crystal & symmetry & system & theory & remark & result \\
\hline
carbon at an interstitial site near the interface of nitrided SiO$_2$ with the polar basal faces of 4H-SiC & - & 0.6 Å into the amorphous SiO2 from interface 2, the C face, (000-1), of 4H-SiC against nitrided SiO2, bonded to 1 C + 1 O at charge +2, bonded to 1 C + 1 O + 1 Si at charge -2 & hybrid DFT (HSE06) & one site in one model & net spin moment (charge state 0) 0.00 μB; length of the C atom's shortest bond, to O (charge state 0) 1.220 Å; intrinsic atomic orbital (IAO) charge of the C atom (charge state 0) 0.05 e \\
BiSbTe$_3$ & P2/m & interstitial P atom, ordered alloy, elemental reference states for all atomic chemical potentials & rev-vdW-DF2 with HSE06 band edges & an unsure finite-size correction; a lower state may be missing; not checked against measurements & formation energy with Fermi level in mid gap 1.82 eV; most stable charge with Fermi level in mid gap -1 e \\
bare Rh(111) surface & - & band of the symmetric Rh-C stretch of CH2 bonded to C and two Rh (mixed with the skeletal bend at CH2 bonded to C and two Rh; skeletal bend at Rh bonded to C and 9 Rh; one mode per cell) at the reacting site before the step Et* + H* → C2H6 (earlier: C2H6 dissociates at a bond to H), 1.0 nm² per periodic cell & DFT-PBEsol & such values missed their lab check in r2SCAN+rVV10 & harmonic wavenumber 428 cm-1 \\
amorphous Al$_2$O$_3$ with an amorphous ZrO$_2$ overlayer & - & O atom (bonded to 1 Al at 1.77 Å and 3 Zr at 2.00 to 2.72 Å; 2.2 Å from the defect's centre; 0.3 Å into the amorphous ZrO2 from the interface) at an O vacancy (charge 0; 0.5 Å into the amorphous Al2O3 from the interface) in a stack & r²SCAN ΔSCF on HSE06 geometries & atoms' shifts narrowly missed their lab check; one small model of the interface & core-level O 1s binding-energy shift (relative to the same atom without the defect) 0.22 eV \\
a-Ga-Zn-O (cation ratio Ga:Zn = 1:5) & - & Zn atom (bonded to 3 O at 1.86 to 2.02 Å), defect-free, melt-quenched sample 4 & DFT (r2SCAN) & such values missed their lab check; a learned potential made the glass; the sign means little, as η is near 1 & quadrupole coupling C_Q of ⁶⁷Zn 40.3 MHz; field-gradient asymmetry η 0.99 \\
H$_3$PO$_4$-mediated In–O bond scission in the In$_2$O$_3$ model cluster InF$_2$(H$_2$O)-OIn(OH)$_2$(H$_2$O) in water & - & pathway with the entering group first bound to the metal, at 1 M etchant with 3 more explicit waters & ωB97M-V/C-PCM//B3LYP-D4 & this method missed its lab check; includes the metal's uptake of water; the metal may hold too few waters; forms with a further bridge, which can be much lower, were left out & Gibbs energy of the reactant complex relative to the separated reactants (25 °C) -124.2 kJ/mol; Gibbs energy of the first transition state relative to the separated reactants (In-O forms, 25 °C) -104.4 kJ/mol; Gibbs energy of the intermediate relative to the separated reactants (with the bond whole and a new group other than water on the metal, 25 °C) -143.8 kJ/mol; Gibbs energy of the second transition state relative to the separated reactants (In-O breaks and H transfer, 25 °C) -104.2 kJ/mol; Gibbs energy of the product complex relative to the separated reactants (25 °C) -105.2 kJ/mol \\
bare Si$_{0.5}$Ge$_{0.5}$(100) slab with surface dimers buckled in a p(2 × 2) pattern & - & surface Si atom (bonded to 2 Si and Ge, and to Si of the adsorbate; 0.5 Å below the adsorbate-free surface's top heavy atom) beside reacted Si2H6 (split into SiH3 (on Si) and SiH3 (on Ge)), adsorbate coverage of 0.82 per nm² & r²SCAN ΔSCF on r²SCAN+rVV10 geometries & its lab check passed, but had no case like this; one random arrangement of the alloy; other products may be lower & core-level Si 2p3/2 binding energy (from the vacuum level of the adsorbate-free surface, calibrated to one measured line) 104.08 eV; core-level Si 2p3/2 binding-energy shift (relative to the substrate's own line) -0.13 eV; initial-state part of the Si 2p3/2 shift (relative to the substrate's own line) -0.29 eV; final-state (screening) part of the Si 2p3/2 shift (relative to the substrate's own line) 0.16 eV \\
otherwise clean InN(10$\bar{1}$0) surface & - & reaction Al(CH3)3(g) + NH2* → NH(Al(CH3)2)* + CH4(g) (exchange with a surface group; the two bonds swap partners) at a surface In atom, H on an adjacent N, 1.61 nm² surface cell & r²SCAN+rVV10 & not checked against measurements; the surface rearranged as it relaxed & adsorption energy before reaction (negative if bound) -2.81 eV; reaction energy (from the separated reactants to the separated products) -2.57 eV; reaction energy (from the separated reactants to the adsorbed products, before desorption) -2.85 eV; desorption energy of the gaseous product 0.28 eV \\
a shorted capacitor of polar (Pca21) Hf0.5Zr0.5O2 (111) between Ru(0001) electrodes & - & 6 cation planes thick, ordered alloy, hcp Ru strained to fit the film, abrupt single-domain model, polarization counted from cubic fluorite, with V in place of all the outermost cations and 1/2 O added for each outermost cation at its top interface & LDA on r²SCAN+rVV10 geometries & not checked against measurements & energy difference between the polarities (polarized up minus down) -0.52 J/m² \\
amorphous oxide with a metal composition of In:Ga:Zn = 2:1:3 & - & O atom (bonded to 1 In and 2 Zn; 3.61 Å from the defect) at interstitial H (charge +1; as a hydroxyl; nearest metals Zn at 2.4 Å, Zn at 2.5 Å, Zn at 2.6 Å, Ga at 2.9 Å and Zn at 3.2 Å) & DFT (r2SCAN) & not checked against measurements; a learned potential made the glass; includes a lasting rearrangement of the glass; without the cell's charged background, about 0.2 eV higher per unit of positive charge; with the core hole its sign may differ & initial-state O 1s binding-energy shift (relative to its element's mean in the defect-free film) -0.23 eV; initial-state O 1s binding-energy shift (relative to the same atom without the defect) 0.21 eV \\
RuAl & Pm$\bar{3}$m & random substitution of ruthenium by nickel, 24% of Ru sites, equivalent to 11.8 per 100 total lattice sites, no thermal vibrations, isotropic average & PBEsol + Kubo-Greenwood & - & residual resistivity 28.4 μΩ cm; residual resistivity per defect concentration 2.4 μΩ cm per % of sites \\
outward O diffusion at the Ru/Si-terminated (110) facet of CsCl-type RuSi & - & O coverage 9.6 atoms/nm² (7 per cell), most weakly bound atom moving from its most stable subsurface site (depth ≤ 2.15 Å) to its most stable surface site, the rest staying adsorbed & rev-vdW-DF2 & not checked against measurements; the layer reconstructs the surface, and other reconstructions may be lower; a whole plane shifted sideways, so it may depend on the slab's size; metastable, as a structure with another adatom moved lies lower; the saddle leads to a state with another adatom moved; not the effective barrier, as the route passes a lower minimum that would trap the atom & energy of the saddle point relative to the starting site (without zero-point energy) 0.41 eV \\
intermediate of the gas-phase silylation Cu(dmap)2 + SiH2Cl2 → Cu(SiHCl2)(dmap) + Hdmap & - & doublet, whose only reacting bonds are the old Cu-O and the new H-O; Hdmap: 1-dimethylamino-2-propanol, dmap: 1-dimethylamino-2-propoxide & r²SCAN-D4//ωB97X-D3(BJ) & not checked against measurements & enthalpy at 298 K relative to the separated reactants 43.9 kJ/mol \\
clean Si(001)-2×1, strained by −3.0% in its plane & - & neutral Ga atom on Si's site, 2.22 nm² cell & RPBE//r²SCAN+rVV10 & r2SCAN+rVV10 missed its lab check; may include the trapping of the dopant's carrier & segregation energy from the ninth atomic layer to the top atomic layer (negative if favourable) -0.81 eV; segregation energy from the ninth atomic layer to the second atomic layer (negative if favourable) -0.29 eV; segregation energy from the ninth atomic layer to the third atomic layer (between the dimer rows) (negative if favourable) -0.28 eV; segregation energy from the ninth atomic layer to the third atomic layer (under a dimer row) (negative if favourable) -0.29 eV; segregation energy from the ninth atomic layer to the fourth atomic layer (between the dimer rows) (negative if favourable) -0.17 eV; segregation energy from the ninth atomic layer to the fourth atomic layer (under a dimer row) (negative if favourable) 0.02 eV \\
hydroxylated α-cristobalite SiO$_2$(101) (single silanols, 4.9 OH/nm²) & - & surface O atom (bonded to Si, and to Ga of the adsorbate; 0.3 Å below the adsorbate-free surface's top heavy atom) beside the adsorbed product of the step O-GaEt2* → O-Ga(CH2CH2)* + C2H6 (earlier: GaEt3 binds at O-H and loses Et as C2H6), adsorbate coverage of 0.61 per nm² & r²SCAN on r²SCAN+rVV10 geometries & the product may have lower forms & Bader charge of O (ground state) -1.47 e; Bader charge of O (with the core hole, counting its charge) -0.84 e \\
amorphous In2O3 & - & O atom (bonded to 4 In; 2.49 Å from the defect) at an O vacancy (charge +2; the missing O was bonded to 3 In; nearest metals In at 2.2 Å, In at 2.4 Å, In at 2.6 Å, In at 3.0 Å and In at 3.4 Å) & DFT (r2SCAN) & such values missed their lab check; a learned potential made the glass & quadrupole coupling C_Q of ¹⁷O 2.39 MHz; field-gradient asymmetry η 0.60 \\
gas-phase oxidative addition IrCp + H2O → IrHCp(OH) & - & - & PW6B95-D3(BJ)//ωB97X-D3(BJ) & the same calculation in ωB97M-V missed its lab check on transition metals' reaction enthalpies; strong spin-orbit coupling is left out & reaction enthalpy at 298 K -267.0 kJ/mol \\
N_O defect near the Al$_2$O$_3$-on-Al$_{0.25}$Ga$_{0.75}$N(0001) interface & - & a-Al$_2$O$_3$/Al$_{0.25}$Ga$_{0.75}$N(000$\bar{1}$) N-face, interface 2, 1.7 Å into the a-Al$_2$O$_3$, site bonded to 3 Al & TASK & one site in one model; the defect moves or rebonds away from this site; the same calculation in HSE06 missed its lab check & effective correlation energy U (charge 0) 1.07 eV \\
gaseous FeH2(CO) & - & name: carbonyldihydridoiron & G0W0@ωB97X-D3(BJ)//ωB97X-D3(BJ) & not checked against measurements; a ground state's spin is unsure & binding energy of occupied level 1 (counted from the highest, with levels of like energy grouped) 8.9 eV; binding energy of occupied level 2 (counted from the highest, with levels of like energy grouped) 9.3 eV; binding energy of occupied level 3 (counted from the highest, with levels of like energy grouped) 9.8 eV; binding energy of occupied level 4 (counted from the highest, with levels of like energy grouped) 10.1 eV; binding energy of occupied level 5 (counted from the highest, with levels of like energy grouped) 11.2 eV; binding energy of occupied level 6 (counted from the highest, with levels of like energy grouped) 11.7 eV \\
ordered Ga$_{0.125}$Al$_{0.875}$N & Cm & Mn atom occupying a Ga lattice site, ordered alloy & DD-RSH-CAM & this method missed its lab check & lowest stable charge -1 e \\
bilayer of boron phosphide on MoSSe (Se-Mo-S from the bottom) midway between AbA Bc and AbA Ca stacking & - & atomic planes listed from the bottom, A/B/C for anions, layers strained to share one in-plane unit cell & DFT (LDA) & not checked against measurements & energy relative to AbA Bc stacking 28.98 meV per unit cell; interlayer spacing between the facing atomic planes 3.355 Å; electrostatic potential step (vacuum above minus below) -479.7 mV \\
loss of one I atom from adsorbed SiF$_2$I to the surface, forming SiF$_2$* and I*, on Si-terminated Mo$_5$Si$_3$(110) & - & - & harmonic transition-state theory on optB88-vdW//rev-vdW-DF2 & the same calculation in rev-vdW-DF2 missed its lab check on barriers & log10 of the forward rate constant in s⁻¹ (200 °C) 10.1; log10 of the forward rate constant in s⁻¹ (300 °C) 10.5; log10 of the forward rate constant in s⁻¹ (400 °C) 10.8; log10 of the backward rate constant in s⁻¹ (300 °C, per site at unit coverages) 1.4 \\
Zn$_2$SiO$_4$ in non-crystalline form & - & reaction Si-O + H2 → Si-H + H-O of one molecule with one Si-O bond, for one 1.68 Å bond taken as typical, with O (coordinated to 1 Si and 3 Zn, at 87°, 108° and 108° to the bond) displaced from the attacked Si (4-fold coordinated by O) & r²SCAN+rVV10 & a learned potential made the glass; reducing the cations instead may be far more favourable; the highest of 2 saddles & calculated gap of the cell at Γ (at the transition state) 2.81 eV \\
Si impurity at the coincidence-matched Ru(0001)/bilayer-graphene heterointerface & - & one solute atom per 0.82 nm², matched at 13:16 surface cells, rotated by 13.9°, graphene strained by -1% and -1% & rev-vdW-DF2 & the same calculation in r2SCAN missed its lab check; an idealized interface, with no sites tried inside the graphene & Rice-Wang change in the work of separation per solute atom (negative if embrittling) (solute on the graphene fracture surface) 5.41 eV \\
SiH3CH3 adsorbed on Si-terminated MnP-type RhSi(011) (axes b < a < c) precovered with 12.6 Si per nm² & - & 1.58 nm² cell & RPBE//rev-vdW-DF2 & the same calculation in rev-vdW-DF2 missed its lab check on clean surfaces; the search may have missed a lower arrangement of the layer & adsorption energy (negative if bound) 0.17 eV \\
F-terminated amorphous HfO$_2$ (6.7 F nm⁻²) & - & Xe atom (no bond to the surface) of reacted XeF2 (split into Xe (with no bond to the surface) and 2 × F (on Hf)), adsorbate coverage of 0.84 per nm² & r²SCAN+rVV10 & one small patch, and a learned potential made the glass; the surface is metastable, as it has a lower form; other products may be lower & height above the adsorbate-free surface's top heavy atom 0.0 Å \\
amorphous oxide with a metal composition of In:Ga:Zn = 1:4:1 & - & O atom (bonded to 2 Ga and 1 Zn at 1.81 to 1.96 Å), defect-free, melt-quenched sample 3 & DFT (r2SCAN) & such values missed their lab check; a learned potential made the glass & quadrupole coupling C_Q of ¹⁷O 4.96 MHz; field-gradient asymmetry η 0.37 \\
H-terminated Si(100)-(2×1) (one H per dimer atom) & - & band of the symmetric B-H stretch of BH2 bonded to B (one mode per cell) at the reacting site after the step Si-H* + B2H6 → Si-B2H5* + H2, 1.2 nm² per periodic cell & rev-vdW-DF2 & not checked against measurements; the product may have lower forms & infrared intensity (per cell, field normal to the surface) 0.6 km/mol \\
ordered Hf$_{0.5}$Zr$_{0.5}$O$_2$ & Pc & La atom occupying a Zr lattice site next to an interstitial H atom, polar orthorhombic phase, Hf and Zr in alternate (001) planes, charge +1, spin 1/2, about C1 symmetry, nucleus: La with 8 O at 2.30 to 2.91 Å and 1 H at 2.92 Å, part of the defect, 2.31 Å from the atom with the most spin & hybrid DFT (HSE06) & a lower, rearranged state exists; the isotropic part lacks core polarization & isotropic ¹³⁹La hyperfine coupling a 128 MHz; axial ¹³⁹La hyperfine coupling b (A∥ = a + 2b) 49.1 MHz \\
amorphous In-Zn oxide (In:Zn = 1:5) & - & O atom (bonded to 4 Zn; 3.65 Å from the defect) at an O vacancy (charge +2; the missing O was bonded to 3 In and 1 Zn; nearest metals In at 2.3 Å, In at 2.4 Å, In at 2.7 Å, Zn at 2.8 Å and Zn at 3.2 Å) & DFT (r2SCAN) & such values missed their lab check; a learned potential made the glass; the sign means little, as η is near 1 & quadrupole coupling C_Q of ¹⁷O -2.20 MHz; field-gradient asymmetry η 0.94 \\
La$_2$O$_3$ in non-crystalline form & - & reaction La-O + H2 → La-H + H-O of one molecule with one La-O bond, at one 2.44 Å bond picked for a low transition state, with the attacked La bonded to 6 O, and the leaving O to 4 La at angles of 90°, 119° and 137° to the bond, with the molecule beside it, before it reacts & r²SCAN+rVV10 & a learned potential made the glass & Bader charge of the attacked La 2.08 e; Bader charge of the leaving O -1.39 e; Bader charge of the molecule's attacking H -0.10 e; Bader charge of the transferred H 0.05 e \\
fivefold site of ScF$_3$(100) & - & reaction Sc(SCH3)3* → Sc vacancy + Sc(SCH3)3(g) at a top Sc atom (originally bonded to 5 F), 1.62 nm² slab cell & rev-vdW-DF2//r²SCAN+rVV10 & not checked against measurements; a state may be metastable; includes a rearrangement of the surface; the vacancy's form may be peculiar to r2SCAN+rVV10 & desorption energy of the etch product 5.32 eV \\